Computed values

The reaction MoF6 → MoF5* + F* at a full inhibitor layer of acetylacetone (enol) (bound by Hacac → C5H7O2* + ½ H2; 2.7 per nm²), less one molecule per cell, on pristine W(110) (10 Pa gas pressure, 1.48 nm² cell) was studied in transition-state theory on r2SCAN+rVV10 (remark: not checked against measurements; from a constrained structure, not a true saddle; with estimated vibrations), where its log10(net TOF / s⁻¹) at 250 °C, without competing reactions equals 4.2, its log10(net TOF / s⁻¹) at 400 °C, without competing reactions equals 4.1 and its log10(net TOF / s⁻¹) at 550 °C, without competing reactions equals 4.1.

Within transition-state theory on rev-vdW-DF2//r2SCAN+rVV10, the reaction MoCp2H2 → MoH(C5H5)2* + H* (MoCp2H2 = bis(cyclopentadienyl)dihydridomolybdenum) on amorphous MoO3 with 4.1 OH per nm² (a model of molybdenum's native oxide) (1.46 nm² cell, gas at 10 Pa) (remark: this method missed its lab check on sticking probabilities; one patch of a glass that a learned potential made; the path was followed in a higher electronic state; the product can fall back, so it assumes a further step that takes 1 s; with estimated vibrations) is found to have a log10(net TOF / s⁻¹) at 150 °C, without competing reactions of -8.4, a log10(net TOF / s⁻¹) at 250 °C, without competing reactions of -7.2, a log10(net TOF / s⁻¹) at 350 °C, without competing reactions of -8.1 and a log10(net TOF / s⁻¹) at 450 °C, without competing reactions of -8.9.